DFT results

Formula  Symmetry  Method  ΔE(VB1–VB2) [eV]
KAlGe2O6  C2/c  r2SCAN  0.00